Crystal, Case, Functional, Remark, Quadrupole coupling C_Q of ⁶⁷Zn [MHz], Field-gradient asymmetry η
amorphous Ga-Zn-O with Ga:Zn = 1:5, "Zn atom (bonded to 4 O; 3.26 Å from the defect) at an O vacancy holding one H (charge +1; as H on metal; the missing O was bonded to 5 Zn; nearest metals Zn at 1.9 Å, Zn at 2.3 Å, Zn at 2.3 Å, Zn at 2.4 Å and Zn at 2.7 Å)", r²SCAN, such values missed their lab check; a learned potential made the glass, 29.8, 0.15